Compound; Symmetry; Case; Theory; Remark; Result
reaction Sc(Me-amd)Cp2* → Sc(Me-amd)(Cp)* + (Cp)* on Al/Sc-terminated Al3Sc(111) precovered with 2.5 CH3CH(CH2)CH3 per nm²; -; 2.03 nm² cell, Me-amd: N,N'-dimethylacetamidinate; harmonic transition-state theory on optB88-vdW//rev-vdW-DF2; "the same calculation in rev-vdW-DF2 missed its lab check on clean surfaces' barriers; the barrier may be far too high, as the path may not begin at the reactant's lowest pose; the barrier may be far too high, as the top wasn't joined to the reactant; no saddle, as the path falls straight to the products; may be too fast, as any rise to the separated fragments isn't counted"; "decadic logarithm of the forward rate coefficient in s⁻¹ at 200 °C -1.3; decadic logarithm of the forward rate coefficient in s⁻¹ at 300 °C 1.1; decadic logarithm of the forward rate coefficient in s⁻¹ at 400 °C 2.8"
IGZO; P2/m; hafnium incorporated on the indium sublattice paired with zinc on the gallium site (Hf(In)–Zn(Ga)), Ga and Zn ordered in rows, charge +1, spin 1/2, on the In site with 6 O at a mean 2.19 Å, about Cs symmetry, nucleus: Zn with 5 O at 1.96 to 2.20 Å, 2.05 Å from the atom with the most spin, mean of 2 alike; PBEsol on HSE06 geometries; "not a gapped ground state in this method; the isotropic part lacks core polarization"; "isotropic hyperfine coupling constant of ⁶⁷Zn -12.9 MHz; ⁶⁷Zn anisotropic hyperfine constant b (A∥ = a + 2b) -1.70 MHz"
Y–O bond-breaking reaction between OH⁻ and Y(OH)2(H2O)-OSi(OH)3 (yttrium silicate in the cluster approximation) under aqueous conditions; -; 3 further explicit waters, etchant at 1 mol/L, hydrolysis; ωB97M-V/SMD//B3LYP-D4; "this method missed its lab check; includes the metal's uptake of water; the metal may hold too few waters; forms with a further bridge, which can be much lower, were left out"; ΔG of the product complex vs. separated reactants (25 °C) -51.5 kJ/mol
added K atom in a-HfSiO4; -; charge +1, mean over cells' lowest sites; r2SCAN meta-GGA; "this method missed its lab check; a learned potential made the glass"; distance from K to its nearest neighbor 2.73 Å
hydroxylated m-ZrO2(001) with 7.5 bridging OH per nm²; -; etch step *Zr + *OH + HCl(g) + H2O(g) → *Zr-Cl + H2O(g) + H2O(g) (HCl turning OH into H2O, with H2O as the proton's relay), 1.07 nm² cell; RPBE//r2SCAN+rVV10; "not checked against measurements; a better way to the gas may need less; no saddle was found"; effective barrier (largest energy rise from an earlier to a later state along the pathway, including desorption) 0.65 eV
amorphous phase of In-Ga-Zn-O with 3:1:2 cation stoichiometry; -; "Zn atom (bonded to 3 O; to 4 O without the defect; 3.40 Å from the defect) at an O vacancy (charge +2; the missing O was bonded to 2 In, 1 Ga and 1 Zn; nearest metals In at 1.9 Å, Ga at 2.0 Å, In at 2.6 Å, In at 2.9 Å and Zn at 3.2 Å)"; r2SCAN meta-GGA; "not checked against measurements; a learned potential made the glass; includes a lasting rearrangement of the glass; without the cell's charged background, about 0.2 eV higher per unit of positive charge; with the core hole its sign may differ"; "Zn 1s XPS binding energy shift (initial-state approximation) referenced to the mean of all Zn sites in the defect-free film 0.57 eV; Zn 1s binding energy shift in the initial-state approximation, relative to the same atom without the defect 0.26 eV"
amorphous HfO2 on monolayer MoS2; -; "O atom (bonded to 4 Hf at 2.06 to 2.44 Å; 4.2 Å from the defect's centre; 4.0 Å into the amorphous HfO2 from the other interface) at an O vacancy (charge +2; 6.1 Å into the amorphous HfO2 from the interface) in a stack"; HSE06 ΔSCF on HSE06+D3(BJ) geometries; "atoms' shifts narrowly missed their lab check; one small model of the interface; includes a wider rearrangement of the stack"; ΔE_B(O 1s) referenced to the average line position inside the a-HfO2 layer without the defect 0.67 eV
aqueous conversion of [La(C2H4O7P2)(H2O)5]⁻ (square antiprismatic, singlet, ligand bound by 3 phosphoryl O, protonated at alcohol O) to [La(C2H4O7P2)(H2O)4]⁻ (capped trigonal prismatic, singlet, ligand bound by 3 phosphoryl O, protonated at alcohol O); -; "balanced by liquid water; ligand, in any protonation state: 1-hydroxyethane-1,1-diphosphonate"; ωB97M-V/SMD//B3LYP-D4 with 12 explicit outer waters and a learned potential's vibrations; "not checked against measurements; unsure by about 10 kJ/mol"; ΔG⦵ at 25 °C 16.0 kJ/mol
alpha-alumina; R-3c; calcium incorporated on the aluminum sublattice paired with yttrium incorporated on the aluminum sublattice (Ca(Al)–Y(Al)), charge 0, spin 1/2, about C1 symmetry, nucleus: Al with 6 O at 1.84 to 1.98 Å, 1.98 Å from the atom with the most spin; HSE06 hybrid DFT; -; "²⁷Al nuclear quadrupole coupling constant (NQCC) 6.44 MHz; asymmetry parameter η 0.85; Voronoi spin population of the atom 0.000 electrons; local s-channel spin population (PAW-sphere projection) -0.001 electrons; PAW-sphere p spin population of the atom -0.001 electrons; integrated d spin density inside the atomic PAW sphere 0.001 electrons"
wurtzite gallium nitride; -; iron incorporated on the gallium sublattice paired with lithium incorporated on the gallium sublattice (Fe(Ga)–Li(Ga)), charge 0, spin 5/2, about C1 symmetry, nucleus: Ga with 4 N at 1.94 to 1.95 Å, 3.21 Å from the atom with the most spin; HSE06 hybrid DFT; "the ground state is unsure; may be spin-contaminated; the isotropic part lacks core polarization"; "smallest-magnitude principal value of the ⁶⁹Ga hyperfine tensor 17.9 MHz; ⁶⁹Ga principal hyperfine coupling constant (second largest in magnitude) 18.4 MHz; gallium-69 hyperfine parameter along the principal axis of strongest coupling 23.3 MHz"
SiH2Cl2 adsorbed on the I-precovered Si-terminated C54-TiSi2(111) surface (5.9 I/nm²); -; 1.36 nm² cell; rev-vdW-DF2; "the surface itself rearranges; the layer rearranges into a lower form than its reference"; "net Bader charge of the adsorbate -0.04 e; change in surface work function after adsorption 0.15 eV; highest-frequency harmonic mode of the adsorbate 2211 1/cm"
AbbA CbA-stacked SnSSe/GaSe heterobilayer with SnSSe on top (Se-Sn-S from the bottom); -; sites lettered from the bottom, anions in capitals, strained to a common lattice; r2SCAN+rVV10; not checked against measurements; "valence band maximum with respect to the top-side vacuum level, at 0.21 of the Γ→K distance -6.293 eV; contribution of layer 1 from the bottom to the valence band maximum 89 %; contribution of layer 2 from the bottom to the valence band maximum 11 %; CBM at M vs. vacuum (top surface) -5.390 eV; CBM weight on layer 1 from the bottom 3 %; CBM weight on layer 2 from the bottom 97 %"
InAlP2; P-4m2; Be on Al's site, with the pure elements as reservoirs; HSE06 hybrid DFT; not checked against measurements; "formation energy (E_F = E_g/2) 0.99 eV; defect charge state q (E_F at midgap) -1 e; formation energy in the 0 charge state with the Fermi level at the valence band maximum 1.93 eV; formation energy in the -1 charge state with the Fermi level at the valence band maximum 2.13 eV"
ordered GeSe0.25S0.75; P-1; lithium incorporated on the germanium sublattice (Li(Ge)), an ordered alloy, on the 2i site with 3 S neighbours at a mean 2.44 Å; r2SCAN+rVV10 with HSE06 band edges + a hydrogenic model with r2SCAN's band mass; this method missed its lab check; "(0/-1) defect level above the top of the valence band 0.04 eV; (0/-1) defect level below the bottom of the conduction band 1.57 eV"
bixbyite In2O3; Ia-3; interstitial C, charge +4, no free-carrier scattering, 1e20 defects/cm³; HSE06 (partly with r2SCAN force constants) + T-matrix and Boltzmann transport; "the same calculation in r2SCAN missed its lab check on dopants that give free carriers; the defect's scattering is probably a little low"; "phonon thermal conductivity degradation (T = 300 K) 36 %; 300 K thermal resistivity rise due to defects 43 m K/kW"
initially bare Si-Co-Si-trilayer-terminated CoSi2(111) after adsorption of 16.4 S per nm²; -; removal of one surface atom as SiS(g), 1.10 nm² cell; rev-vdW-DF2//r2SCAN+rVV10; "not checked against measurements; a rebuilt layer, which a real surface needn't reach; an upper bound; may include the layer's own relaxation"; lowest-energy removal cost among the sites examined, any ligands taken off the surface 3.29 eV
AlIr; Pm-3m; random substitution of aluminum by magnesium, 6.1 per 100 lattice sites, or 12% of the Al sites; DFT (PBEsol); -; "minimum Mg–Mg nearest-neighbor distance 2.95 Å; shortest Mg–Al distance 2.96 Å; shortest Mg–Ir distance 2.58 Å; minimum Al–Al nearest-neighbor distance 2.98 Å; shortest Al–Ir distance 2.52 Å; minimum Ir–Ir nearest-neighbor distance 2.90 Å"
ferroelectric o-phase (Pca21) Hf0.5Zr0.5O2 (001) layer between two grounded Ti-terminated TiN (111) contacts; -; 8 cation planes thick, ordered alloy, rock-salt TiN strained to fit the film, abrupt single-domain model, polarization counted from cubic fluorite, with 1/6 O removed for each outermost cation at its top interface; LDA on r2SCAN+rVV10 geometries; "not checked against measurements; a band edge is near the Fermi level in r2SCAN+rVV10, so carriers may spill into the film; electrons in the film probably pin an interface's barrier; such voltages were far off in lab checks, mostly with the wrong sign"; top-minus-bottom electron barrier asymmetry at D = 0, expressed as a voltage 0.02 V
cubic calcium fluoride; -; lanthanum incorporated on the calcium sublattice paired with oxygen incorporated on the fluorine sublattice (La(Ca)–O(F)), charge 0, C3v symmetry, local vibrational mode: the only one, mainly a stretch of La-O; RPBE at r2SCAN's lattice; -; harmonic vibrational wavenumber 548 1/cm
the second transition state in the aqueous cleavage of the Si-N bond of Si(SiH3)2(NH2)-NHSiH3 (a cluster model of silicon-rich nitride) by HF2⁻; -; "3 further explicit waters, etchant at 1 mol/L, associative path; at this point: Si-F forms"; B3LYP-D4/C-PCM; -; "interatomic distance r(Si-N) for the bond to the departing group 1.817 Å; modulus of the imaginary frequency ω_i 115 1/cm; incipient Si–F bond length 2.195 Å; angle between the forming bond and the leaving-group bond 170 deg"
reaction Mo((CH3)3CN)2(N(CH3)2)2* → Mo((CH3)3CN)(N(CH3)2)2* + (CH3)3CN* on Si-terminated Mo5Si3(110); -; -; rev-vdW-DF2; this method missed its lab check; "intrinsic activation energy of the surface step, from the adsorbed reactant 0.97 eV; transition-state energy relative to the gas-phase reactant -1.30 eV"
m-hafnium oxide; -; nitrogen incorporated on the oxygen sublattice paired with nitrogen incorporated on the oxygen sublattice (N(O)–N(O)), on the O site with 3 Hf neighbours at a mean 2.08 Å and the O site with 3 Hf neighbours at a mean 2.08 Å, net spin 0 μB at charge 0 and 1 μB at charge -1, in a metastable form at charge -1; HSE06 + one-dimensional multiphonon theory; "it has rearranged away from the named sites; one charge is never the lowest (negative U); such values missed their lab check badly, and real capture can be far faster"; "electron-capture cross section of the 0 charge state at 300 K, direct multiphonon process 7e-16 cm²; electron-capture cross section of the 0 charge state at 150 K, direct multiphonon process 8.9e-16 cm²; electron-capture cross section of the 0 charge state at 450 K, direct multiphonon process 6e-16 cm²; C_n (300 K, direct multiphonon capture, defect charge q = 0 before capture) 6.6e-09 cm³/s; activation energy of the electron capture cross-section near 300 K, charge state 0 -0.01 eV"
intermediate of the gas-phase ligand exchange Sc(Me-amd)Cp2 + BH3 → ScHCp2 + BH2N(C(CH3)(NCH3))(CH3); -; "singlet, with both the old and the new bonds; Me-amd: N,N'-dimethylacetamidinate"; ωB97X-D3(BJ); -; "r_Sc–N (bond cleaved in the reaction) 2.21 Å; Mayer bond order of the Sc–N bond broken in the reaction 0.58; r_B–H (bond cleaved in the reaction) 1.27 Å; Mayer bond order of the B–H bond broken in the reaction 0.69; r_Sc–H (bond formed during the reaction) 2.02 Å; bond order (Mayer) of the Sc–H bond formed on going from reactants to products 0.31"
a-SiO2 carrying 2.1 trimethylsilyloxy groups and 2.1 OH per square nanometre; -; "C atom (in C5H9N2, which has no bond to the surface; bonded to 3 H and N; C-N 1.45 Å) of reacted 1,3-dimethylimidazol-2-ylidene (turned into C5H9N2 (with H from the slab, with no bond to the surface)), coverage 0.69 per nm²"; r2SCAN ΔSCF on r2SCAN+rVV10 geometries; "its lab check passed, but had no case like this; one small patch, and a learned potential made the glass; the surface is metastable, as it has a lower form; other products may be lower"; C 1s core-level binding energy (CLBE, from the surface's pre-adsorption vacuum level, aligned to one measured peak) 292.35 eV